* rearranged form of fluorinated α-Al2O3(1-102), with terminal F and bridging F, after replacing 2.5 O per nm² by 2 F each, 1.22 nm² supercell: RPBE//r2SCAN+rVV10 (remark: a rebuilt layer, which a real surface needn't reach) shift of the vacuum level from the unmodified surface, relative to the potential deep in the slab 0.84 eV
* initially bare GaN(10-10), after replacing 2 N by 3 O at 3.0 places per nm², 0.99 nm² cell: HSE06//r2SCAN+rVV10 shift of the vacuum level from the unmodified surface, relative to the potential deep in the slab 1.57 eV
* initially bare 4H-SiC(11-20) after adsorption of 0.9 HBr per nm², 1.07 nm² supercell: HSE06//r2SCAN+rVV10 (remark: r2SCAN+rVV10 missed its lab check on level shifts) shift of the vacuum level from the unmodified surface, relative to the potential deep in the slab 0.12 eV